With HISS, we obtain for a Si dangling-bond site backed by three C and substituted with N, near the Al₂O₃/4H-SiC(0001) interface (at a depth of 0.9 Å in 4H-SiC, measured from interface 1 between its Si face (0001) and Al₂O₃) (remark: one site in one model; shallow levels aren't counted) an equilibrium defect charge with EF aligned to the bottom of the conduction band of 4H-SiC of -1 e.